Simulation summary

[r²SCAN] ordered Zr₀.₇₅Hf₀.₂₅Al₂ [P3m1, #156] (remark: doubtful): intrinsic resistivity at 300 K = 36 μΩ·cm